1. GaSb [F-43m], under a constant hydrostatic pressure of 4 GPa, in tension along [111], other stresses relaxed, stress and strain counted from the hydrostatic state: r2SCAN bond distance r_Ga–Sb (bond with the largest elongation, ε_tensile = 12.5%) 2.819 angstrom, bond distance r_Ga–Sb (bond with the largest elongation, ε_tensile = 15%) 2.875 angstrom, bond distance r_Ga–Sb (bond with the largest elongation, ε_tensile = 17.5%) 2.942 angstrom, bond distance r_Ga–Sb (bond with the largest elongation, ε_tensile = 20%) 3.020 angstrom, bond distance r_Ga–Sb (bond with the largest elongation, ε_tensile = 22.5%) 3.100 angstrom, bond distance r_Ga–Sb (bond with the largest elongation, ε_tensile = 25%) 3.179 angstrom